Q: What does SevenNet-0 (machine-learned potential) give for sulfur (P3$_2$21, #154) (remark: doubtful: it relaxed to a cell whose proportions differ from the given one's by over 8%)?
A: The lowest Γ-point phonon frequency excluding acoustic modes (imaginary reported as negative) is 19.65 cm⁻¹.

Q: What does LDA give for ordered Sn$_{0.5}$Ge$_{0.5}$Se$_2$ (P$\bar{3}$m1, #164)?
A: The lowest Γ-point phonon frequency excluding acoustic modes (imaginary reported as negative) is 27.76 cm⁻¹.

Task: estimate the AM05 result for cubic tin monophosphide.
Answer: K$_0$ 79 GPa

Task: estimate the HSEsol result for Hf$_3$Nb$_2$Cr$_3$N$_8$ (Pm, #6) (biaxially strained by +3% in the (100) plane).
Answer: magnetization M 0.4 μB/atom

Task: estimate the revPBE result for Hf$_2$WTiO$_8$ (Pm, #6) (biaxially strained by -2.4% in the (001) plane).
Answer: near-Fermi-level density of states (DOS, window half-width ≈ 0.4 eV) 0.321 states/eV per atom, DOS spin polarization near E$_F$ 27.55 % and highest spin moment of any atom 0.344 μB

Task: estimate the HSE06@PBE result for a sheet of GaTe (+4% uniaxial strain in its plane, at right angles to a shortest lattice vector, other dimensions held).
Answer: calculated minimum direct band gap 2.277 eV

Q: What does SevenNet-l3i5+D3(BJ) (machine-learned potential) give for indium nitride (biaxially strained by +3% in the (10$\bar{1}$0) plane)?
A: The lowest Γ-point phonon frequency excluding acoustic modes (imaginary reported as negative) is 82.48 cm⁻¹.

Q: What does PBEsol give for sodium hexafluoroyttrate (Fm$\bar{3}$m, #225)?
A: The formation enthalpy is -3.1 eV/atom.

Q: What does PET-OMAD-S+D3(BJ) (machine-learned potential) give for monoclinic sodium carbonate (+3% (010) biaxial strain, out-of-plane dimension fixed)?
A: The E(ε) − E(0) is 6.673 meV per atom and the avg. in-plane stress (+ = tension) is 2.924 GPa.

Q: What does CHGNet 0.3.0 (machine-learned potential) give for Ni$_2$Cu$_5$ (C2/m, #12) (biaxially strained by +1.2% in the (001) plane)?
A: The E(ε) − E(0) is 1.315 meV per atom and the avg. in-plane stress (+ = tension) is 1.534 GPa.

Q: What does GFN1-xTB (tight binding) give for gallium nitride (biaxially strained by +1.5% in the (11$\bar{2}$0) plane)?
A: The E(ε) − E(0) is 3.550 meV per atom and the avg. in-plane stress (+ = tension) is 2.873 GPa.

Q: What does PBEsol give for LaPd$_2$Sb$_2$ (P4/nmm, #129) (biaxially strained by -1% in the (100) plane)?
A: The near-Fermi-level density of states (DOS, window half-width ≈ 0.2 eV) is 0.351 states/eV per atom, the E(ε) − E(0) is 1.484 meV per atom and the avg. in-plane stress (+ = tension) is -1.253 GPa.

Q: What does PW91 give for an atomically thin sheet of WSSe (biaxially strained in plane by +3.2%)?
A: The harmonic average of the effective mass of holes over crystal directions is 1.625 m_0.

Task: estimate the r2SCAN result for BiAlO$_3$ (R32, #155).
Answer: formation enthalpy -2.0 eV/atom

Task: estimate the PBEsol result for SrCu2O3 (Cmmm) (at 4.5 GPa) (remark: without LO-TO splitting).
Answer: maximum zone-center phonon frequency (no LO-TO splitting) 625 cm⁻¹

Q: What does r2SCAN+rVV10 give for zinc silicon nitride (P$\bar{6}$m2, #187) (with the lattice vectors of ZnGeN$_2$)?
A: The near-Fermi-level density of states (DOS, window half-width ≈ 0.2 eV) is 0.386 states/eV per atom.